{"compound": "Mn on the Cu site at the (112)[1-10] symmetric tilt grain boundary in θ-CuAl2", "system": "solute at the Cu site with the most free volume, 1 atom per 0.83 nm²", "method": "DFT-r2SCAN", "remark": "not checked against measurements", "segregation energy from a substitutional site in bulk CuAl2 (negative if bound) [eV]": -0.28}